At the r²SCAN+SOC level, the (001) surface of ScPd4Au5 (space group P-1) (6.1 Å film) shows a mean density of states in a window of roughly ±0.2 eV centred on E$_{F}$ of 0.315 states/eV per atom.

According to HSE12, a (0001)-oriented surface of hexagonal Rh$_{3}$Ru$_{4}$ (space group P6$_{3}$/m, No. 176) (8.5 Å thick) has a mean density of states in a window of roughly ±0.2 eV centred on E$_{F}$ of 0.711 states/eV per atom.

At the OFR2 level, HfTaS2Se2 (space group Cm) shows a mean density of states in a window of roughly ±0.2 eV centred on E$_{F}$ of 0.364 states/eV per atom.

At the HSEsol level, the (100) surface of SrAg5In (space group I-4m2) (7.2 Å film) shows a mean density of states in a window of roughly ±0.2 eV centred on E$_{F}$ of 0.300 states/eV per atom.

At the DFT-PBEsol level, a (11$\bar{2}$0)-oriented surface of rhombohedral AgPtRu$_{2}$ (space group R3m, No. 160) (4.1 Å thick) shows a mean density of states in a window of roughly ±0.2 eV centred on E$_{F}$ of 1.396 states/eV per atom.

According to BEEF-vdW, a slab cut parallel to the (110) plane of PtCo$_{2}$ (slab thickness ca. 7 Å, Miller indices {100} referred to the underlying cubic lattice) has a mean density of states in a window of roughly ±0.2 eV centred on E$_{F}$ of 1.197 states/eV per atom, a spin polarisation of the electronic states near the Fermi level of -67.28 % and a maximum spin magnetic moment on a single atom of 1.929 Bohr magnetons.

At the HISS level, tetragonal Au$_{6}$NiPd (space group I4/mmm, No. 139) shows a mean density of states in a window of roughly ±0.2 eV centred on E$_{F}$ of 0.264 states/eV per atom.

At the HSE12 level, a (100)-oriented surface of orthorhombic Al$_{3}$MoTi$_{2}$ (space group Cmmm, No. 65) (4.1 Å thick) shows a mean density of states in a window of roughly ±0.2 eV centred on E$_{F}$ of 0.425 states/eV per atom.

At the DFT-r2SCAN level, a (010)-oriented surface of monoclinic BiFeSc$_{4}$ (space group C2/c, No. 15) (12.4 Å thick) shows a mean density of states in a window of roughly ±0.2 eV centred on E$_{F}$ of 0.912 states/eV per atom.

At the SG4 level, a (001)-oriented surface of orthorhombic Ag$_{5}$Au$_{6}$Ge (space group Immm, No. 71) (6.1 Å thick) shows a mean density of states in a window of roughly ±0.2 eV centred on E$_{F}$ of 0.324 states/eV per atom.

According to DFT-PBEsol, a (100)-oriented surface of tetragonal SnNi$_{2}$Pu$_{2}$ (space group P4/mbm, No. 127) (10.6 Å thick) (remark: not the ground state) has a mean density of states in a window of roughly ±0.2 eV centred on E$_{F}$ of 3.300 states/eV per atom, a spin polarisation of the electronic states near the Fermi level of 86.61 % and a maximum spin magnetic moment on a single atom of 4.960 Bohr magnetons.

According to DFT-r2SCAN, a (311)-oriented surface of cubic tellurium (space group Pm$\bar{3}$m, No. 221) (9.5 Å thick) (remark: doubtful) has a mean density of states in a window of roughly ±0.2 eV centred on E$_{F}$ of 0.400 states/eV per atom.

At the DFT (LDA) level, a sheet of Mo2VSe5Te (space group Cm) (2 layers) shows a mean density of states in a window of roughly ±0.2 eV centred on E$_{F}$ of 0.356 states/eV per atom, a spin polarisation of the electronic states near the Fermi level of -12.18 % and a maximum spin magnetic moment on a single atom of 0.737 Bohr magnetons.

At the HISS level, a (100)-oriented surface of orthorhombic GaIrSc (space group Pnma, No. 62) (12.6 Å thick) shows a mean density of states in a window of roughly ±0.2 eV centred on E$_{F}$ of 0.486 states/eV per atom.

According to DFT-r2SCAN, the (110) surface of V3Mo (space group Fm-3m) (4.2 Å film) has a mean density of states in a window of roughly ±0.2 eV centred on E$_{F}$ of 1.579 states/eV per atom.

According to DFT-PBEsol, a (100)-oriented surface of tetragonal NiBaSi (space group P4/nmm, No. 129) (8.0 Å thick) has a mean density of states in a window of roughly ±0.2 eV centred on E$_{F}$ of 0.749 states/eV per atom.

At the r²SCAN+SOC level, a (100)-oriented surface of tetragonal GaPtMg$_{2}$Sr (space group I4mm, No. 107) (4.4 Å thick) (remark: doubtful) shows a mean density of states in a window of roughly ±0.2 eV centred on E$_{F}$ of 0.487 states/eV per atom.

At the DFT-PBEsol level, a (100)-oriented surface of tetragonal AgBa$_{2}$ (space group I4/mmm, No. 139) (12.2 Å thick) shows a mean density of states in a window of roughly ±0.2 eV centred on E$_{F}$ of 0.966 states/eV per atom.

According to DFT-HSE06, a (100)-oriented surface of orthorhombic Ni$_{2}$PtRu$_{3}$ (space group Pmma, No. 51) (3.7 Å thick) (remark: doubtful) has a mean density of states in a window of roughly ±0.2 eV centred on E$_{F}$ of 0.778 states/eV per atom.

According to PBEsol+SOC, a (110)-oriented surface of tetragonal CoCrV$_{2}$ (space group P4/mmm, No. 123) (4.1 Å thick) has a mean density of states in a window of roughly ±0.2 eV centred on E$_{F}$ of 1.349 states/eV per atom, a maximum spin magnetic moment on a single atom of 1.009 Bohr magnetons and a largest single-atom μ$_{orb}$ (magnitude) of 0.032 Bohr magnetons.

According to rev-vdW-DF2, orthorhombic AlGa$_{2}$PtLa (space group Imm2, No. 44) has a mean density of states in a window of roughly ±0.2 eV centred on E$_{F}$ of 0.465 states/eV per atom.

According to MS-PBEl, a (0001)-oriented surface of trigonal AgPt$_{2}$Te$_{3}$ (space group P$\bar{3}$m1, No. 164) (15.5 Å thick) has a mean density of states in a window of roughly ±0.2 eV centred on E$_{F}$ of 0.177 states/eV per atom.

At the AM05 level, a (010)-oriented surface of monoclinic Al$_{8}$CuRh$_{2}$ (space group C2/m, No. 12) (20.4 Å thick) shows a mean density of states in a window of roughly ±0.2 eV centred on E$_{F}$ of 0.351 states/eV per atom.

At the DFT-PBEsol level, the (001) surface of CaMgAuAl (space group C2/m) (22.7 Å film) (remark: doubtful) shows a mean density of states in a window of roughly ±0.2 eV centred on E$_{F}$ of 0.509 states/eV per atom.